Relaxed structures from a DFT study of Sr on Hf's site next to Ta on Hf's site in HfO2 (Pca21)

They can include metastable forms, forms that only their symmetry keeps from distorting, and reference structures, such as a clean host or a free molecule. Many lattices were held, and may come from another functional. Learned potentials proposed many of the starting structures, and made any amorphous part.

A supercell with the defect (46 Hf, 96 O, 1 Sr and 1 Ta atoms, charge -2, net moment 1 μB), relaxed in HSE06:
144
Lattice="-5.2461 -10.0602 5.0588 -5.2461 5.0301 -10.1176 5.2461 -5.0301 -10.1176" pbc="T T T"
Hf -0.153 -1.198 -17.678
O -1.414 -4.879 -16.448
O -1.247 0.057 -16.327
O -3.309 -2.889 -15.869
O -0.719 -2.264 -15.907
Hf -2.45 -6.21 -15.174
Hf 0.184 -3.876 -15.168
Hf -2.448 -1.172 -15.164
O -3.838 -5.214 -13.909
O -1.214 -4.845 -13.914
O -3.835 -0.205 -13.862
O -1.221 0.207 -13.868
O -4.564 -7.884 -13.372
O -1.918 -7.196 -13.369
O 0.707 -2.854 -13.377
O -4.528 -2.848 -13.354
O -1.913 -2.171 -13.364
Hf -5.409 -6.143 -12.672
Hf -2.79 -8.881 -12.642
Hf -0.165 -6.191 -12.635
Hf -2.792 -3.844 -12.636
Hf 2.453 -3.845 -12.639
Hf -0.177 -1.172 -12.631
Hf -2.802 1.183 -12.638
O -3.97 -10.266 -11.396
O -1.385 -9.856 -11.386
O -4.02 -5.207 -11.372
O 1.226 -5.186 -11.424
O -1.41 -4.851 -11.391
O 3.83 -4.853 -11.398
O -4.024 -0.195 -11.362
O -1.405 0.203 -11.367
O -5.995 -7.237 -10.902
O 1.926 -2.821 -10.86
O -0.747 -2.175 -10.871
O -3.34 -7.884 -10.839
O -0.708 -7.197 -10.833
O -3.334 -2.861 -10.826
O -5.944 -2.162 -10.813
O -3.309 2.159 -10.789
Hf -2.437 -11.232 -10.131
Hf -5.075 -8.913 -10.131
Hf 0.177 -8.876 -10.098
Hf -2.452 -6.195 -10.108
Hf 2.786 -6.194 -10.083
Hf -5.074 -3.857 -10.108
Hf 0.178 -3.845 -10.105
Hf -2.456 -1.165 -10.112
Hf -5.073 1.174 -10.12
O -3.839 -10.247 -8.871
O -1.222 -9.874 -8.867
O 1.253 -5.364 -8.943
O 4.164 -4.99 -8.936
O -1.277 -4.804 -8.856
O -3.856 -0.194 -8.851
O -6.463 0.184 -8.854
O -1.227 0.204 -8.858
O -3.858 -5.225 -8.848
O -6.461 -4.838 -8.844
O 0.551 -2.777 -8.417
O -1.913 -12.231 -8.341
O -4.55 -7.883 -8.31
O -1.921 -7.196 -8.318
O 3.308 -7.214 -8.282
O -4.564 -2.875 -8.29
O -7.17 -2.174 -8.299
O -1.997 -2.12 -8.277
O -4.534 2.156 -8.312
O 0.674 -7.944 -8.246
O -7.163 -7.163 -8.235
Hf -0.175 -11.243 -7.605
Hf -2.808 -8.881 -7.593
Hf 2.445 -8.893 -7.57
Hf -5.412 -6.204 -7.562
Hf -0.164 -6.174 -7.591
Hf -8.046 -3.865 -7.582
Hf -2.799 -3.85 -7.583
Sr 2.529 -3.792 -7.554
Hf -5.423 -1.175 -7.587
Hf -0.19 -1.166 -7.597
Hf -2.799 1.169 -7.591
O -1.413 -9.89 -6.352
O 1.21 -10.272 -6.324
O -4.03 -10.23 -6.344
O -9.275 -5.232 -6.32
O -4.031 -5.208 -6.314
O -6.651 -4.832 -6.316
O -1.425 -4.849 -6.326
O -4.025 -0.197 -6.333
O -1.406 0.209 -6.32
O 1.15 -5.312 -6.216
O -0.715 -12.269 -5.853
O -3.335 -7.876 -5.793
O -0.738 -7.224 -5.763
O -8.563 -2.867 -5.781
O -3.333 -2.86 -5.757
O -5.946 -2.171 -5.766
O -0.718 -2.178 -5.784
O -3.321 2.164 -5.786
O -5.931 -7.184 -5.744
O 1.866 -2.837 -5.433
Hf 0.179 -13.934 -5.063
Ta -2.389 -11.207 -5.061
Hf -5.057 -8.897 -5.057
Hf 0.183 -8.869 -5.073
Hf -2.436 -1.173 -5.062
Hf -7.68 -6.205 -5.043
Hf -2.444 -6.203 -5.048
Hf -5.066 -3.851 -5.044
Hf 0.181 -3.869 -5.018
O -3.843 -10.22 -3.815
O -1.212 -9.691 -3.8
O -9.023 -5.199 -3.794
O -3.835 -5.207 -3.788
O -6.439 -4.842 -3.789
O -1.224 -4.843 -3.783
O -3.83 -0.196 -3.804
O -1.211 0.183 -3.801
O -1.854 -11.954 -3.398
O -1.932 -2.17 -3.253
O -4.534 -7.879 -3.246
O -7.16 -7.191 -3.222
O -1.938 -7.153 -3.204
O -4.544 -2.859 -3.227
O 0.645 -2.916 -3.102
Hf -2.787 -8.89 -2.544
Hf -5.407 -6.199 -2.523
Hf -0.171 -6.2 -2.517
Hf -2.794 -3.855 -2.514
Hf -0.194 -1.187 -2.504
O -4.015 -10.263 -1.275
O -1.383 -9.857 -1.269
O -4.024 -5.218 -1.259
O -1.408 -4.845 -1.259
O -3.321 -7.902 -0.705
O -5.933 -7.197 -0.715
O -3.332 -2.863 -0.702
O -0.724 -2.192 -0.719
Hf -2.436 -11.228 0.04
Hf -5.065 -8.901 -0.002
Hf -2.449 -6.209 0.004
O -3.849 -10.257 1.273
O -3.836 -5.231 1.259
O -4.533 -7.901 1.803
